Simulation summary

formula	space group	case	theory	remark	result
ordered HgGeSe₀.₅S₀.₅	Pmm2	1 + 1 superlattice	PBEsol	doubtful: the cells may differ in a second way, such as a distortion that only some of them made, so their differences needn't come from the stated change	average distance from Se to its 4 nearest neighbors 2.635 Å
Ba₂CPNIBr	Cm	1 + 1 superlattice	PET-OMat-S (machine-learned potential)	-	formation energy from the elements -1.2 eV/atom
RbBrF	I4/mmm	-	M05-2X	-	calculated Eg 6.6 eV
Ba₂ZrNbO₆	Pmma	2 + 2 superlattice	PBEsol	-	formation energy from the elements -3.2 eV/atom